Simulation summary

OH-terminated amorphous SiO$_{2}$ (4.1 OH nm⁻²), reaction [C6H4N3]* + HfCl4 → Cl* + [C6H4N3]HfCl3 at a full inhibitor layer of benzotriazole (bound by benzotriazole + OH* → C6H4N3* + H2O; 2.1 per nm²), less one molecule per cell,, 1.45 nm² supercell by r²SCAN+rVV10 (remark: not checked against measurements; one patch of a glass that a learned potential made; the reference layer relaxed to a lower form; the slab has a lower form) → reaction energy (from the separated reactants to the adsorbed products) -0.19 eV, reaction energy (from the separated reactants to the separated products) 0.69 eV
reaction Ti(N(CH3)2)Cp(NH)* → Ti(N(CH3)2)CpN* + H* on N/Ti-terminated TiN(100) by rev-vdW-DF2 (remark: this method puts whole depositions too far uphill) → reaction energy (each species adsorbed separately) 0.98 eV
(110)-oriented W with a (2×1) superstructure of O in threefold hollows (one O per two surface W atoms), reaction BuSH → SBu* + H* (by S-H scission, with the H going to the surface's O; BuSH = butanethiol), 1.13 nm² supercell by optB88-vdW//r²SCAN+rVV10 (remark: not checked against measurements) → reaction energy (from the separated reactants to the adsorbed products) -1.45 eV
clean (111) facet of Cu, reaction CH3S* + H2 → MeSH + H* at a full inhibitor layer of methanethiol (bound by MeSH → CH3S* + ½ H2; 6.1 per nm²), 1.48 nm² supercell by optB88-vdW//r²SCAN+rVV10 (remark: r2SCAN+rVV10 missed its lab check on layers' densities and losses) → reaction energy (from the separated reactants to the adsorbed products) 0.50 eV, reaction energy (from the separated reactants to the separated products) 1.12 eV, reaction energy (from the separated reactants to the separated products, with the surface annealed) 0.91 eV, desorption energy of the gaseous product 0.63 eV
clean C54-TiSi$_{2}$(001), reaction [C4H9S]* + HfCl4 → Cl* + [C4H9S]HfCl3 at a full inhibitor layer of butanethiol (bound by BuSH → C4H9S* + H*; 5.1 per nm²), less one molecule per cell,, 1.57 nm² supercell by rev-vdW-DF2//r²SCAN+rVV10 (remark: not checked against measurements; the separated products may be too high; the slab has a lower form) → reaction energy (from the separated reactants to the separated products) 1.30 eV
OH-terminated amorphous Al$_{2}$O$_{3}$ (7.2 OH nm⁻²), reaction O-H* + MoCl5 → O-MoCl4* + HCl at a full inhibitor layer of bis(dimethylamino)dimethylsilane (bound by SiMe2(NMe2)2 + H* → SiC4H12N* + C2H7N; 1.8 per nm²), 1.11 nm² supercell by rev-vdW-DF2//r²SCAN+rVV10 (remark: not checked against measurements; one patch of a glass that a learned potential made; the slab has a lower form) → reaction energy (from the separated reactants to the adsorbed products) -0.67 eV, reaction energy (from the separated reactants to the separated products) -0.80 eV
reaction of adsorbed MoO$_{2}$Br$_{2}$ with adsorbed H to form adsorbed MoO$_{2}$Br and adsorbed HBr on the Si-terminated (110) facet of Mo$_{3}$Si by rev-vdW-DF2 (remark: this method puts whole depositions too far uphill) → reaction energy (each species adsorbed separately) 1.03 eV
Si(111) terminated with one H per outermost Si atom, etch step (*Si)SiCl3 + Cl2(g) → *SiCl + SiCl4(g) (Cl2 breaking the last Si-Si back bond; once the site has reacted with 2 HCl), 1.15 nm² surface cell by HSE06-D3(BJ)//r²SCAN+rVV10 (remark: not checked against measurements) → reaction energy (from the separated reactants to the separated products) -3.19 eV
the reaction Mo(CO)2(NO)* → Mo(CO)(NO)* + CO* on Mo(110) by optB88-vdW//rev-vdW-DF2 (remark: this method puts whole depositions too far uphill) → reaction energy (each species adsorbed separately) 0.04 eV
the reaction Al(acac)(CH3)* → Al(acac)* + CH3* on Rh(111), acac: acetylacetonate by optB88-vdW//rev-vdW-DF2 (remark: this method puts whole depositions too far uphill) → reaction energy (each species adsorbed separately) 0.37 eV
dissociation step *CH$_{3}$CH → *CH$_{3}$ + *CH on the (111) facet of Ni by RPBE//rev-vdW-DF2 (remark: not checked against measurements) → reaction energy (each species adsorbed separately) 0.15 eV
decomposition of chemisorbed or physisorbed CH$_{3}$N to surface-bound CH$_{3}$ and N on Al/Co-terminated CoAl(110) by optB88-vdW//rev-vdW-DF2 (remark: not checked against measurements) → reaction energy (each species adsorbed separately) 0.06 eV
H$_{2}$ dissociation (H$_{2}$* → 2 H*) on Ru(0001) with 1.9 preadsorbed acac ligands per nm², 1.59 nm² cell, acac: acetylacetonate by r²SCAN+rVV10//rev-vdW-DF2 (remark: not checked against measurements; an adsorbed state may be short-lived) → reaction energy (each species adsorbed separately) -0.77 eV
fluorosilicate glass (SiOF) with 7% F (modelled as Si36F8O68), reaction Si-F + HCl → Si-Cl + HF of one molecule with one Si-F bond, at one 1.58 Å bond picked for a low product, with the attacked Si bonded to 1 F and 3 O, and the leaving F to 1 Si by rev-vdW-DF2 on r²SCAN+rVV10 geometries (remark: the same calculation in r2SCAN+rVV10 missed its lab check on reaction energies; the glass is a bond-switching model) → reaction energy (from the free gas and the empty glass, with the by-product removed to the gas, negative if favourable) 0.37 eV
surface reaction SiF* + H* → HF* + Si* on the Si-terminated TaSi$_{2}$(10$\bar{1}$2) surface by rev-vdW-DF2 (remark: not checked against measurements) → reaction energy (each species adsorbed separately) 1.57 eV
aminated monoclinic HfO2(001), with 3.8 bridging NH2 and 3.8 bridging OH per nm², reaction SiMe3(NMe2) → SiMe3* + NMe2* (SiMe3(NMe2) = (dimethylamino)trimethylsilane), 1.06 nm² cell by rev-vdW-DF2//r²SCAN+rVV10 (remark: not checked against measurements; the slab has a lower form) → reaction energy (from the separated reactants to the adsorbed products) 0.42 eV